First-principles data

DFT-r2SCAN gives magnesium difluoride (MgF₂) (P4₂/mnm) (rutile-type structure, shear on (010) along [001], other stresses relaxed) a d(Mg–F) of the most stretched bond at shear strain γ = 0% of 1.975 Å, a d(Mg–F) of the most stretched bond at shear strain γ = 1.4% of 1.975 Å, a d(Mg–F) of the most stretched bond at shear strain γ = 3.5% of 1.976 Å, a d(Mg–F) of the most stretched bond at shear strain γ = 7% of 1.980 Å, a d(Mg–F) of the most stretched bond at shear strain γ = 10.5% of 1.986 Å and a d(Mg–F) of the most stretched bond at shear strain γ = 14% of 1.994 Å.